DFT results

| Crystal | Case | Method | Remark | Result |
|---|---|---|---|---|
| SiO$_2$-covered Si(111) | O atom (bonded to 2 Si at 1.60 to 1.75 Å with an angle of 116°; 2.3 Å from the defect's centre; 1.0 Å into the amorphous SiO2 from the interface) at interstitial H (charge -1; 0.6 Å into the amorphous SiO2 from the interface) in a stack | r2SCAN ΔSCF on HSE06 geometries | atoms' shifts narrowly missed their lab check; one small model of the interface | ΔE$_B$(O 1s) referenced to the average line position inside the a-SiO$_2$ layer without the defect -2.42 eV |
| a-In–Ga–Zn–O with cation ratio In:Ga:Zn = 2:1:1 | O atom (bonded to 1 In, 1 Ga and 1 Zn; 3.36 Å from the defect) at an O vacancy (charge 0; the missing O was bonded to 1 Ga and 2 Zn; nearest metals Ga at 1.6 Å, Zn at 1.6 Å, Zn at 2.8 Å, Zn at 3.0 Å and Zn at 3.3 Å) | HSE06 on r2SCAN geometries | such values missed their lab check; a learned potential made the glass | ¹⁷O C_Q -3.76 MHz |
| Ru(0001) (clean surface) | reaction Ru(EtCp)2 → C14H17Ru* + H* (by C-H scission; Ru(EtCp)2 = bis(ethylcyclopentadienyl)ruthenium) at a full inhibitor layer of trimethoxy(propyl)silane (bound by Si(nPr)(OMe)3 → SiC6H15O3* + ½ H2; 1.9 per nm²), supercell area of 1.57 nm² | rev-vdW-DF2//r2SCAN+rVV10 | not checked against measurements; an unconfirmed saddle | E$_{TS}$ relative to the separated reactants 1.37 eV; surface reaction barrier starting from the adsorbed state 2.12 eV; ΔE$_{TS}$ = E$_{TS}$(with inhibitor) − E$_{TS}$(without inhibitor), best site on each surface 3.21 eV |
| Ta(NH$_2$)I$_4$(ads) → Ta(NH)I$_4$(ads) + H(ads) on ε-TaN(10$\bar{1}$1) (N termination) | - | optB88-vdW//rev-vdW-DF2 | the same calculation in rev-vdW-DF2 missed its lab check; the barrier may be far too high, as the path may not begin at the reactant's lowest pose | activation energy (E$_a$) relative to the adsorbed reactant state 1.10 eV |
| P42/nmc-phase HfO$_2$ with 12.5% Y and 6.25% Si cation substitution, compensated by vacancies on 3.12% of the O sites | fully relaxed, single Hf$_{26}$Y$_4$Si$_2$O$_{62}$ SQS | r2SCAN+rVV10 | this method missed its lab check; the polar phase is strongly distorted | total energy difference with respect to the polar Pca2_1 polymorph -56.7 meV per formula unit |
| gaseous Si(OH)(NH2)3 | - | ωB97X-D3(BJ) | - | μ$_{tot}$ 1.44 D |
| W(110) (clean surface) | MoCl5 adsorbed on a full inhibitor layer of 1,2,4-triazole (bound by triazole → C2H3N3*; 2.7 per nm²), less one molecule per cell,, supercell area of 1.48 nm² | r2SCAN+rVV10 | not checked against measurements | E$_{ads}$ of the molecule (negative = bound) -6.78 eV |
| Al/Sc-terminated Al$_3$Sc(111) with adsorbed AlBr$_3$ | - | r2SCAN+rVV10//rev-vdW-DF2 | the same calculation in rev-vdW-DF2 missed its lab check on binding energies | harmonic free energy of adsorption at 10 Pa and 200 °C -0.83 eV; harmonic free energy of adsorption at 10 Pa and 300 °C -0.58 eV; harmonic free energy of adsorption at 10 Pa and 400 °C -0.34 eV |
| transition state in the aqueous cleavage of the Si-Ge bond of SiH2(GeH3)-GeH3 (a cluster model of SiGe) by HF with HCl | 3 further explicit waters, etchant at 1 mol/L, its parts already together, direct path with no adduct; at this point: Si-F forms, Si-Ge breaks and 3 H transfers | B3LYP-D4/C-PCM | - | Si–Ge(leaving group) distance 2.815 Å; imaginary frequency magnitude 77 cm-1; forming Si–F bond distance 1.752 Å; ∠(forming bond, bond to LG) 170 degrees |
| gaseous Cu2(C11H23N2O)2 (C11H23N2O has SMILES CC(C)N=C([N-]C(C)C)OC(C)(C)C) | from the crystal with space group Pbca, 4 formula units per primitive cell | rev-vdW-DF2 | - | total dipole moment μ$_{tot}$ 0.65 D; lowest harmonic frequency ω$_{min}$ 12 cm-1; average Cu–N bond length 1.871 Å; mean bridged Cu-Cu distance 2.423 Å |
| a 2-atom Sb cluster on graphene | lowest form found, unreacted with the surface | rev-vdW-DF2 | the same calculation in r2SCAN+rVV10 missed its lab check | binding energy per atom relative to isolated adatoms (positive = bound) 1.64 eV; energy required to detach a single atom from the cluster onto the bare surface as an isolated adatom 3.29 eV; energy released per atom on forming the adsorbed cluster from free gas-phase atoms (positive if exothermic) 1.82 eV |
| alpha-AlF$_3$ (01$\bar{1}$2), 6-fold coordinated site | ligand transfer F* + SiCl4 → Cl* + SiFCl3, which hands Cl to a top Al atom (originally bonded to 6 F), cell area 1.92 nm² | r2SCAN+rVV10 | not checked against measurements | pre-reaction adsorption energy, negative for a bound state -0.69 eV; ΔE$_{rxn}$ (separated reactants → separated products) -0.19 eV; reaction energy to the adsorbed products, referenced to the separated reactants, excluding desorption -1.28 eV; product desorption energy 1.09 eV |